r2SCAN meta-GGA gives Zn₂YP₂ (P3̄m1) (remark: metallic, and in good metals electrons carry most of the heat) a bulk over shear modulus of 2.20, a longitudinal sound speed of 5.36 km/s, a transverse sound speed of 2.85 km/s, a mean sound speed of 3.19 km/s, a Debye temperature of 359 K and a minimum lattice thermal conductivity of 0.88 W/(m K).